DFT results

When Co8Ge (I4/mmm) is calculated with DFT (PBEsol), the net moment is 1.2 μB per atom. When CrNiAg2 (Pma2) is calculated with r2SCAN meta-GGA (remark: the magnetic order is undecided), the net moment is 0.2 μB per atom. When Ru2P2Se (C2/m) is calculated with r²SCAN+rVV10, the net moment is 0.0 μB per atom. When FeO (iron(II) oxide) (P2_1/c) is calculated with r2SCAN meta-GGA, the net moment is 0.0 μB per atom. When SrBeScBO5 (Cm) is calculated with r2SCAN meta-GGA, the net moment is 0.0 μB per atom. We ran r²SCAN+rVV10 on AgSbTe3 (P6_3/mmc) and found that its net moment is 0.0 μB per atom. When GaNi3As3 (P3m1) is calculated with r²SCAN+rVV10, the net moment is 0.0 μB per atom. We ran r²SCAN+rVV10 on SrC3 (R-3m) and found that its net moment is 0.0 μB per atom. When V4La2Li3O12 (P4_2/mmc) is calculated with r2SCAN meta-GGA, the net moment is 0.0 μB per atom. When Mg3FeInN4 (Pc) is calculated with r2SCAN meta-GGA, the net moment is 0.0 μB per atom. When BaSr3Pt5 (Pbcm) is calculated with r2SCAN meta-GGA, the net moment is 0.0 μB per atom. We ran r2SCAN meta-GGA on GaSi3 (Pmma) and found that its net moment is 0.0 μB per atom. We ran r²SCAN+rVV10 on Ti2SeS2 (P2_1) (remark: the magnetic order is undecided) and found that its net moment is 0.0 μB per atom. We ran r2SCAN meta-GGA on Rh(BF4)F2 (P21/c) and found that its net moment is 0.0 μB per atom. We ran r²SCAN+rVV10 on HfNiSe4 (P-3m1) and found that its net moment is 0.0 μB per atom. When Ga3Cr2Si (Cmcm) is calculated with r2SCAN meta-GGA, the net moment is 0.0 μB per atom. When K2La4Al3Nb2WO18 (P-3) is calculated with HSE06 hybrid DFT, the net moment is 0.0 μB per atom. We ran r²SCAN+rVV10 on Pb2FeSb (C2/m) (remark: the magnetic order is undecided) and found that its net moment is 0.7 μB per atom. We ran r2SCAN meta-GGA on BaPd6TiS8 (Pm-3) (remark: the magnetic order is undecided) and found that its net moment is 0.0 μB per atom. We ran r2SCAN meta-GGA on HgTiNa (Pmm2) and found that its net moment is 0.0 μB per atom. We ran HSE06 hybrid DFT on Mg3(BO3)(CO3)(OH) (C2) and found that its net moment is 0.0 μB per atom. When IrAl2O5 (P-3m1) is calculated with r2SCAN meta-GGA (remark: the magnetic order is undecided), the net moment is 0.0 μB per atom. When CuCo4C4 (P-3m1) is calculated with r2SCAN meta-GGA (remark: the magnetic order is undecided), the net moment is 0.0 μB per atom. We ran r²SCAN+rVV10 on TaSe (C2/m) and found that its net moment is 0.0 μB per atom.